Simulation summary

Sn2SiGe3Se12 [P1]; DFT-r2SCAN; electron band mass: 0.35 m_e
InAlSe2(010) [Cc], film 13.0 angstroms in thickness; DFT (LDA) (remark: doubtful: it includes the strain energy of another functional's geometry); surface formation energy: 0.4 J m⁻²
TiNb3NiCu3 [Pmm2]; SevenNet-0 (machine-learned potential) (remark: doubtful: it relaxed to a cell whose proportions differ from the given one's by over 8%); shear modulus (VRH average): 26.56 GPa; Hill Young's modulus E_H: 75.94 GPa; highest Γ-point phonon frequency of the simulation cell: 245.0 cm-1; ν_H: 0.429; longitudinal sound velocity v_l (polycrystalline): 5.154 km s⁻¹; speed of sound (shear waves, polycrystal): 1.812 km s⁻¹
Ru2RhCo3(11-20) [P3m1], film 6.6 angstroms in thickness; DFT-PBEsol; nearest-neighbor distance averaged over all atoms: 2.431 Å; separation of the film's two opposite outermost atomic planes: 5.222 Å; closest atom–atom distance: 2.329 Å
enargite-type Cu3SbS4, Ge-for-S substitution (Ge_S) (site 3 of 3), 1 out of 16; DFT-r2SCAN; DOS within ~0.4 eV of E_F: 0.346 states/eV per atom
Sc2AsTe(11-20) [P63/mmc], film 3.9 angstroms in thickness; DFT-PBEsol; DOS within ~0.4 eV of E_F: 0.717 states/eV per atom
aluminum(III) oxide [Pbcn], Se-for-Al substitution (Se_Al), 1 out of 16; MACE-MPA-0 (machine-learned potential); substitutional energy: 8.5 eV
YFeAl4 [Pmma]; DFT-r2SCAN; formation energy from the elements: -0.4 eV/atom